Simulation summary

r2SCAN run on Zn7Au3Rh in Cmcm finished: volume = 15.3 Å³ per atom
r2SCAN run on AuYLaSi3 in Fmmm finished: volume = 21.2 Å³ per atom
r2SCAN run on TiPuO3Cl in C2/m finished: volume = 15.8 Å³ per atom
r2SCAN+rVV10 run on PuAgBaSe3 in Cmcm finished: volume = 27.4 Å³ per atom
r2SCAN run on Am2O(PO4)2 in Cmce finished: volume = 15.1 Å³ per atom
r2SCAN run on SnInLa6 in P4/mmm finished: volume = 32.5 Å³ per atom
r2SCAN+rVV10 run on C19H24N4O3 in P1 finished: volume = 8.7 Å³ per atom
r2SCAN run on Nb3Ag in Cmmm finished: volume = 17.8 Å³ per atom